DFT results

M11-L gives B2 RhGa in #221 a density of electronic states g(E) within roughly 0.4 eV on either side of the Fermi level of 0.507 states/eV per atom.
r2SCAN predicts that ordered In0.5Ga0.5P in #113 (2/2 superlattice) has a calculated Eg of 1.6 eV. When In0.5Ga0.5P (alloy, F-43m) is measured, the band gap is 1.98 eV.
r2SCAN predicts that WO2 in #62 has a ρ of 10.07 g/cm3, an average nearest-neighbor distance ⟨dNN⟩ of 1.976 angstrom, a cell parameter a of 10.08 angstrom, a b-axis length of 2.689 angstrom, a unit-cell edge length c of 5.251 angstrom and an average distance from W to its 6 nearest neighbors of 2.030 angstrom. Measurements on WO2 (P21/c) find a density of 11.05 g/cm³.
PET-MAD-S 1.6 (machine-learned potential) predicts that ordered LaGe0.25Si0.75 in #25 has a mean atomic volume of 26 Å3/atom.